3C-silicon carbide by HSE → energy of formation -0.3 eV/atom; vs lab value: formation enthalpy = -65.3 kJ/mol (β, cubic, 298 K)
trigonal rubidium bismuth molybdate (P-3m1) by r²SCAN → highest vibration at Γ, without the longitudinal shift 958 cm⁻¹
orthorhombic AsMo<sub>5</sub>Si<sub>2</sub> (Fmmm), spin-orbit: if heavy by r²SCAN → logarithmic mean energy of the phonons that couple in r2SCAN, with any correction for spin-orbit coupling 16.0 meV, London penetration depth without defects in r2SCAN, with any correction for spin-orbit coupling 81 nm, coherence length without defects in r2SCAN, with any correction for spin-orbit coupling 13 nm, spread of the superconducting gap over the Fermi surface in r2SCAN, with any correction for spin-orbit coupling 29 %, product of λ and the phonons' mean square energy in r2SCAN, with any correction for spin-orbit coupling 414 meV²
tetragonal K<sub>2</sub>Nb<sub>2</sub>O<sub>5</sub> (P4/mmm) by r²SCAN → energy of formation -2.4 eV/atom
Nb2VO4 (Pbcn) by r²SCAN+U → shear modulus 117 GPa, Young's modulus 288 GPa
rhombohedral Cd<sub>3</sub>Cu<sub>6</sub>S<sub>12</sub>Sb<sub>4</sub> (R3) by HSE → calculated band gap 1.6 eV
rhombohedral Be<sub>4</sub>Te<sub>5</sub>Zn (R3m), temperature: 300 by Boltzmann equation in r²SCAN+rVV10 → mean lattice thermal conductivity in r2SCAN with dispersion forces at 300 K 27.4 W/(m K), lattice thermal conductivity in its worst direction at 300 K by the Boltzmann equation in r2SCAN 15.87 W/(m K), ratio of the best direction's lattice thermal conductivity to the worst's at 300 K by the Boltzmann equation in r2SCAN 2.09, mean width of the phonons, as a share of their frequency, at 300 K by the Boltzmann equation in r2SCAN 0.44 %, share of the lattice thermal conductivity that is tunnelling between modes at 300 K by the Boltzmann equation in r2SCAN 0.36 %
cubic BeS<sub>4</sub>Se<sub>4</sub>Ta<sub>4</sub> (F-43m) by r²SCAN, with independent particles → film's extinction coefficient k at 193 nm 2.46, film's refractive index n at 193 nm 2.58, thickness for an optical density of 3 at 193 nm 41 nm